First-principles data

r2SCAN run on O vacancy in the interfacial region of orthorhombic Hf₀.₅Zr₀.₅O₂(100) on amorphous SiO₂, 0.7 Å beyond interface 1, inside orthorhombic Hf₀.₅Zr₀.₅O₂ (remark: one site in one model; a metastable level in HSE06; the defect moves or rebonds away from this site; the same calculation in HSE06 missed its lab check) finished: defect charge transition energy (+2/+1) above the valence band edge of orthorhombic Hf₀.₅Zr₀.₅O₂ = 4.13 eV